We ran r2SCAN+rVV10 on C₁₇H₁₃ClN₂O in P-1 and found that its mean atomic volume is 10.4 Å3/atom.

When BaSn2Sb2 in R-3m is calculated with r2SCAN+rVV10, the bulk modulus K is 39 GPa.

When Zr₂TiNi₄P₄ in Pm is calculated with DFT-r2SCAN, the shear modulus μ is 90.7 GPa, the modulus of elasticity is 230 GPa, the Poisson's ratio ν is 0.27, the mass density is 6.28 g/cm³, the B is 166 GPa and the Ranganathan–Ostoja-Starzewski anisotropy index is 0.18.

We ran DFT-r2SCAN on aluminate sodalite Sr₄Al₆O₁₂Se and found that its electron effective mass m* is 0.42 m_0.

We ran DFT-r2SCAN on Zr₂Ni₂InBi in I-42d and found that its calculated lowest direct bandgap including spin-orbit interaction is 0.53 eV.

When KRu2O6 in P-31m is calculated with DFT-r2SCAN, the average Bader volume of K is 20.7 Å^3, the average Bader volume of Ru is 9.8 Å^3 and the average Bader volume of O is 15.3 Å^3.

We ran DFT-r2SCAN on LaPdCuGe₂ in P4/nmm and found that its mean atomic volume is 18.9 Å3/atom.

When IrPt₂Ag in R-3m is calculated with DFT-r2SCAN, the Ir–Pt nearest-neighbor distance is 2.74 Å and the first-neighbor distance r(Ag–Ag) is 2.77 Å.